Calculated properties

1. calcium monosilicide (CaSi) in #63, 0.2 at.% excess Ca: r2SCAN + dilute-defect thermodynamics (remark: this method missed its lab check on diffusion in compounds; a lower path may exist; uses lower magnetic states in which it wasn't relaxed) total effective barrier to diffusion via V_Si in the a direction at 300 °C, formation and migration included 3.62 eV, Arrhenius activation energy of Da for the Ca antisite-vacancy pair at 300 °C, including defect formation and migration 2.43 eV, Arrhenius activation energy of Da for the Si antisite-vacancy pair at 300 °C, including defect formation and migration 8.52 eV, Q2V,eff (∥ a, 300 °C), E_f,2V + Em,2V 4.68 eV, Q_eff (E_f + Em) for diffusion via Si interstitials, ∥ a, 300 °C 4.52 eV
2. niobium disilicide (NbSi2) in #180, 0.2 at.% excess Nb: RPBE + dilute-defect thermodynamics (remark: the same calculation in r2SCAN missed its lab check on diffusion in compounds) Ea,eff for V_Si-mediated diffusion along [001] at 300 °C (formation + migration) 1.97 eV, Ea = E_f + Em for diffusion along [001] mediated by Nb antisite-vacancy pairs at 300 °C, effective value 1.59 eV, Q_eff (Nb interstitial, ∥ c, 300 °C), formation plus migration 4.54 eV, Q_eff (Si interstitial, ∥ c, 300 °C), formation plus migration 4.70 eV
3. pentatitanium trisilicide (Ti5Si3) in #193, 0.2 at.% excess Ti: RPBE + dilute-defect thermodynamics (remark: the same calculation in r2SCAN missed its lab check on diffusion in compounds; a lower path may exist) effective activation energy for Si-vacancy-mediated diffusion in the basal plane at 300 °C (formation + migration) 4.93 eV, total effective activation energy Q for diffusion perpendicular to the c axis by the Si antisite/vacancy defect pair at 300 °C, sum of formation and migration terms 10.35 eV, total effective activation energy Q for diffusion perpendicular to the c axis by the Ti antisite/vacancy defect pair at 300 °C, sum of formation and migration terms 3.98 eV, effective activation energy for Si interstitial-mediated diffusion in the basal plane at 300 °C (formation + migration) 6.71 eV, effective activation energy for Ti interstitial-mediated diffusion in the basal plane at 300 °C (formation + migration) 4.57 eV
4. RhSi in Pnma, 0.2 at.% excess Si: r2SCAN + dilute-defect thermodynamics (remark: this method missed its lab check on diffusion in compounds) effective activation energy for diffusion via Si vacancies along the b axis at 300 °C (formation + migration) 4.54 eV, sum of effective formation and migration energies for Rh interstitial diffusion along b at 300 °C 5.70 eV, sum of effective formation and migration energies for Si interstitial diffusion along b at 300 °C 1.92 eV